With r2SCAN meta-GGA, we obtain for zirconium chloride (Zr2Cl) in P-3m1 (remark: the magnetic order is undecided) a maximum local moment m_max of 0.28 Bohr magnetons, a saturation magnetization of 0.00 T, a magnitude of the spin polarization at the Fermi level of 0.00 % and a min(E_non-FM) − EFM of -1.4 meV per magnetic atom.
With r2SCAN meta-GGA, we obtain for the (10-11) face of platinum telluride (Pt3Te2) in R32 a surface energy of 0.61 J/m².
With HSE06 hybrid DFT, we obtain for Sc31AlO32(O2)16 in Cm a calculated band gap of 5.31 eV.
Calculations on the Ho-Pt-In compound HoPtIn in P-62m with DFT (PBEsol) yield a modulus of rigidity of 37 GPa and a modulus of elasticity of 101 GPa.